We ran DFT (PBEsol) on Nb3Al5 intermetallic (space group Pmmm) (-0.75% biaxial strain in the (001) plane) and found that its lattice parameter a is 3.807 angstrom, its lattice parameter b is 3.992 angstrom, its cell parameter along the c axis is 8.368 angstrom, its crystallographic density Dx is 5.401 g/cm3, its average distance from each atom to its closest neighbor is 2.738 angstrom and its minimum distance from Al to its nearest neighbors is 2.696 angstrom.
We ran DFT (PBE) on the silver indium tin antimonide Ag4In2SnSb (space group Pmm2) (at 6 GPa) and found that its lattice parameter a is 4.559 angstrom, its lattice parameter b is 5.981 angstrom, its cell parameter along the c axis is 6.100 angstrom, its crystallographic density Dx is 9.001 g/cm3, its average distance from each atom to its closest neighbor is 2.896 angstrom and its minimum distance from Sn to its nearest neighbors is 2.905 angstrom.
We ran DFT (PBEsol) on ordered GaP0.5As0.5 (space group P3m1) (at 1.5 GPa) and found that its lattice parameter a is 3.884 angstrom, its cell parameter along the c axis is 6.409 angstrom, its crystallographic density Dx is 4.866 g/cm3, its average distance from each atom to its closest neighbor is 2.367 angstrom, its minimum distance from Ga to its nearest neighbors is 2.349 angstrom and its maximum first-shell bond length around gallium is 2.439 angstrom.
When ordered AlTe0.25Se0.5S0.25 (space group P3) is calculated with PBE+D3(BJ), the lattice parameter a is 6.516 angstrom, the cell parameter along the c axis is 16.45 angstrom, the crystallographic density Dx is 3.503 g/cm3, the average distance from each atom to its closest neighbor is 2.431 angstrom, the minimum distance from S to its nearest neighbors is 2.296 angstrom and the maximum first-shell bond length around sulfur is 2.336 angstrom.